PBEsol predicts that Mg2Cu6C (space group Fm-3m) has a resistivity at 300 K of 23.3 μΩ cm.
PBEsol predicts that W (ε = +2.25% along [110], all other strain components zero) has a resistivity at 300 K of 5.7 μΩ cm. In experiments on unstrained W (bcc, Im-3m), the resistivity is 5.65 μΩ cm (300 K).
r2SCAN gives TaMo (space group Amm2, no. 38) a resistivity at 300 K of 9.5 μΩ cm.
PBEsol gives Cd2ScZn (space group F-43m, no. 216) (remark: doubtful: two programs disagree under PBEsol) a resistivity at 300 K of 14.1 μΩ cm.
PBEsol predicts that LaRuNi (space group Imma, no. 74) has a resistivity at 300 K of 34.2 μΩ cm.
PBEsol gives WMoPtNi (space group Pmmm, no. 47) a resistivity at 300 K of 21.0 μΩ cm.
PBEsol predicts that V2MoSi (space group P42/mmc) has a resistivity at 300 K of 64.9 μΩ cm.
r2SCAN predicts that BaYPd2Al4 (space group Amm2, no. 38) has a resistivity at 300 K of 50.8 μΩ cm.
PBEsol predicts that La2AgSi3 (space group P-6m2, no. 187) has a resistivity at 300 K of 54.3 μΩ cm.
PBEsol gives Hf4SbC2As (space group P-6m2, no. 187) a resistivity at 300 K of 35.1 μΩ cm.
PBEsol gives Y2AuCu (space group Amm2, no. 38) a resistivity at 300 K of 32.4 μΩ cm.
r2SCAN predicts that Pt5Au (space group P4/mmm, no. 123) has a resistivity at 300 K of 14.5 μΩ cm.